compound	symmetry	system	functional	remark	calculated band gap [eV]
orthorhombic Sc2OS2	Cmc2_1	-	HSE06+D3(BJ)	-	2.72
Zn3STe2	Cmc21	-	HISS	-	2.97
trigonal Ta4W2Ti3	P-3m1	-	PBEsol	-	0.00
cubic LiTiRhPb	F-43m	-	GW (G0W0 from PBEsol)	-	1.29
rhombohedral MgHg2ZnS4	R3m	-	r2SCAN+rVV10	-	0.95
orthorhombic Ca2Pt5AuAl4	Cmmm	-	HSE06	-	0.00
Zn3S2Se	I-4m2	-1% biaxial strain in the (100) plane	HSE06	-	2.96
monoclinic W5Mo3	Pm	-	HSE06	-	0.00
MgCd2S3	I-4m2	+1% uniaxial strain along [001]	PBEsol	-	1.62
rhombohedral V6C3N	R3	-	HSE06	-	0.00
orthorhombic WTiMo2Te8	Pmm2	at a pressure of 2 GPa	mBEEF	-	0.00
orthorhombic Ba2ZnCd3Ge4	C222	-	r2SCAN	-	0.00
rhombohedral Sr6Ca2N4Se	R3m	biaxially strained by +0.8% in the (0001) plane	SCAN+rVV10	-	0.51
GaAlN2	Cm	+2.25% uniaxial strain along [100]	DD-r2SCANH	-	4.87
LiLa2NbO6	R3	-	HSE12s	-	5.48
monoclinic Na2CaHfTe4	P2/m	biaxially strained by -0.8% in the (001) plane	PBEsol	doubtful: the gap is so narrow that the bands may be crossed or inverted	0.08